Calculated properties

r²SCAN gives SrGa₂B₂O₇ (Cmcm) an elastic tensor component C44 of 21.2 GPa, an elastic tensor component C55 of 22.0 GPa and an elastic tensor component C66 of 75.7 GPa.

r²SCAN+rVV10 predicts that SrLaCuTe3 (Pnma) has an absolute value of eQV_zz/h at the lanthanum nucleus of 6.81 MHz, a position of the highest-frequency peak in the lanthanum NQR spectrum of 1.39 MHz, an electric field gradient Vzz at Cu of -0.89 ×10²¹ V/m², an electric field gradient asymmetry η at the copper nucleus of 0.25, an absolute value of eQV_zz/h at the copper nucleus of 4.71 MHz and a position of the highest-frequency peak in the copper NQR spectrum of 2.38 MHz.

r²SCAN+rVV10 gives C₁₅H₁₂ClN₃O (P1̄) a mean atoms-in-molecules (AIM) basin volume for C of 9.7 Å³, a mean atoms-in-molecules (AIM) basin volume for H of 6.1 Å³, a mean atoms-in-molecules (AIM) basin volume for O of 18.3 Å³, a mean atoms-in-molecules (AIM) basin volume for N of 13.1 Å³ and a mean atoms-in-molecules (AIM) basin volume for Cl of 28.7 Å³.

r²SCAN+rVV10 predicts that Sb₂Se (C2/m) has a mean atoms-in-molecules (AIM) basin volume for Sb of 26.9 Å³ and a mean atoms-in-molecules (AIM) basin volume for Se of 28.4 Å³.